Calculated properties

With r2SCAN meta-GGA, we obtain for lithium niobium boride (LiNb2B6) in P6/mmm, no. 191 a B–B nearest-neighbor distance of 1.75 Å, a Li–B nearest-neighbor distance of 2.41 Å and a Nb–B nearest-neighbor distance of 2.43 Å.
With r2SCAN meta-GGA, we obtain for barium aluminum hydride (BaAlH5) in Pna21, no. 33 a m*_DOS (electrons) of 2.9 mₑ, an effective DOS Nc (T = 300 K) of 1.2e+20 per cm³, a gap to the next-higher conduction band of 0.00 eV, a hole effective mass of 0.78 mₑ, a m*_DOS,h of 1.3 mₑ and an effective density of states for holes at T = 300 K of 3.6e+19 per cm³.
With r2SCAN meta-GGA, we obtain for the La-Pt-Al compound LaPtAl2 in Cmcm, no. 63 a mean La Bader volume of 23.7 Å^3, a mean Pt Bader volume of 36.1 Å^3 and a mean Al Bader volume of 12.9 Å^3.
With r2SCAN meta-GGA, we obtain for the Ba-Mg-In compound Ba2Mg3In5 in P-4m2, no. 115 a mean atomic volume of 30 Å3/atom.
With r2SCAN meta-GGA, we obtain for barium zinc tin oxide (BaZn3Sn4O12) in Im-3, no. 204 a mean Ba Bader volume of 19.1 Å^3, a mean Zn Bader volume of 10.1 Å^3, a mean Sn Bader volume of 9.8 Å^3 and a mean O Bader volume of 12.3 Å^3.
Calculations on yttrium platinum boride (YPtB4) in I4/mmm, no. 139 with r2SCAN meta-GGA yield a 4d orbital population per Y atom (occupied states) of 1.8, a centre of gravity of the occupied Y 4d states with respect to the Fermi energy of -4.19 eV, a 5d orbital population per Pt atom (occupied states) of 8.6, a centre of gravity of the occupied Pt 5d states with respect to the Fermi energy of -4.93 eV, a 2p orbital population per B atom (occupied states) of 2.5 and a centre of gravity of the occupied B 2p states with respect to the Fermi energy of -5.37 eV.
With r2SCAN meta-GGA, we obtain for the Ag-Al compound AgAl3 in R-3m, no. 166 a ρλ product along the least favorable axis of 8.08 ×10⁻¹⁶ Ω m².
With r2SCAN meta-GGA, we obtain for the Hf-Rh-Cu compound Hf2RhCu in P4/mmm, no. 123 a main component Vzz of the EFG tensor at Hf of 8.46 ×10²¹ V/m², an electric field gradient asymmetry η at the hafnium nucleus of 0.80, a Hf quadrupolar coupling magnitude of 689 MHz, a highest Hf NQR frequency of 138 MHz, a main component Vzz of the EFG tensor at Rh of 3.97 ×10²¹ V/m² and an electric field gradient asymmetry η at the rhodium nucleus of 0.00.
Calculations on La2O2Te in P63/mmc with r2SCAN meta-GGA yield a 5d orbital population per La atom (occupied states) of 1.4, a centre of gravity of the occupied La 5d states with respect to the top of the valence band of -3.53 eV, a 4f orbital population per La atom (occupied states) of 0.2, a centre of gravity of the occupied La 4f states with respect to the top of the valence band of -2.71 eV, a 2p orbital population per O atom (occupied states) of 4.7 and a centre of gravity of the occupied O 2p states with respect to the top of the valence band of -3.66 eV.
With r2SCAN+rVV10, we obtain for lanthanum palladium sulfide (La2PdS3) in C2/c, no. 15 (remark: elastically unstable) an elastic constant C11 of 87.7 GPa, an elastic constant C12 of 40.4 GPa, an elastic constant C13 of 69.0 GPa, an elastic constant C22 of 97.9 GPa, an elastic constant C23 of 58.6 GPa and an elastic constant C33 of 128 GPa.
Calculations on manganese selenide (Mn2Se3) in C2/m, no. 12 with r2SCAN meta-GGA yield a mean Mn Bader volume of 11.2 Å^3 and a mean Se Bader volume of 28.6 Å^3.
Calculations on Tl3CeSb2S6 in C2/m, no. 12 with r2SCAN+rVV10 yield a computed electronic band gap of 0.0 eV.
With r2SCAN with spin–orbit coupling, we obtain for C13H9ClO2 in P-1, no. 2 a valence-band spin splitting of 0.00 meV, a valence-band spin-splitting constant of 0.00 eV Å, a conduction-band spin splitting of 0.00 meV and a linear spin-splitting coefficient of the conduction band of 0.00 eV Å.
Calculations on V4O7F5 in P1, no. 1 with r2SCAN+U yield a bandgap pressure coefficient αP of -29.4 meV/GPa, a computed hydrostatic deformation potential of the gap (dE_g/dlnV) of 0.88 eV, a computed change in the smallest direct energy gap per unit volumetric strain of 0.76 eV, a volume dependence of the magnetic moment, ∂ln m/∂ln V of 0.09 and a B of 30.0 GPa.
With r2SCAN meta-GGA, we obtain for the La-Al compound La5Al9 in R-3m, no. 166 an orbital-resolved DOS at EF for La 5d (eV⁻¹ per La atom) of 1.03, an orbital-resolved DOS at EF for La 4f (eV⁻¹ per La atom) of 0.098 and an orbital-resolved DOS at EF for Al 3p (eV⁻¹ per Al atom) of 0.32.
With r2SCAN meta-GGA, we obtain for LaRuPN in P4/nmm, no. 129 a 5d orbital population per La atom (occupied states) of 1.7, a centre of gravity of the occupied La 5d states with respect to the Fermi energy of -3.51 eV, a 4f orbital population per La atom (occupied states) of 0.2, a centre of gravity of the occupied La 4f states with respect to the Fermi energy of -2.65 eV, a 4d orbital population per Ru atom (occupied states) of 7.5 and a centre of gravity of the occupied Ru 4d states with respect to the Fermi energy of -3.11 eV.
Calculations on tantalum iron phosphide (Ta5Fe4P4) in I4/m, no. 87 with r2SCAN meta-GGA yield a mean atomic volume of 13 Å3/atom.
Calculations on the Sc-Mg-Pt compound ScMg4Pt15 in P4/mmm, no. 123 with r2SCAN meta-GGA yield a ΔHf of -0.7 eV per atom.
Calculations on the Pd-Mn-Ga compound Pd2MnGa in I4/mmm, no. 139 with r2SCAN meta-GGA yield a mean atoms-in-molecules (AIM) charge on Pd of -0.68 e, a mean atoms-in-molecules (AIM) charge on Mn of 0.90 e and a mean atoms-in-molecules (AIM) charge on Ga of 0.45 e.
Calculations on LiBa4Mo2N7 in P2/c with r2SCAN meta-GGA yield a mean Li Bader volume of 3.4 Å^3, a mean Ba Bader volume of 25.4 Å^3, a mean Mo Bader volume of 12.0 Å^3 and a mean N Bader volume of 18.3 Å^3.
Calculations on Ca2YSbO6 in R3, no. 146 with r2SCAN shifted to the HSE06 gap yield a refractive index at 589 nm (E ⊥ c) of 1.89 and an index of refraction along c at a wavelength of 589 nm of 1.87.
With r2SCAN+rVV10, we obtain for C14H26N2O12Zn in P-1, no. 2 a hole mass along an axis tilted 16° from [01−1] of 10 mₑ and a hole effective mass at 24° from the normal to the ac plane of 14 mₑ.
With r2SCAN shifted to the HSE06 gap, we obtain for sodium cadmium vanadium oxide (NaCdVO4) in Cmcm, no. 63 a RI (long-wavelength limit) of 1.94, an ε∞ of 3.77, a n(589 nm) of 1.99, an optical anisotropy Δn in the long-wavelength limit of 0.046, a birefringence at 589 nm of 0.048 and a Vd of 27.
With r2SCAN meta-GGA, we obtain for BiGaTeO6 in P312, no. 149 a m*_DOS (electrons) of 0.54 mₑ, an effective DOS Nc (T = 300 K) of 1e+19 per cm³, a gap to the next-higher conduction band of 1.73 eV, a hole effective mass of 0.67 mₑ, a m*_DOS,h of 1.0 mₑ and an effective density of states for holes at T = 300 K of 2.7e+19 per cm³.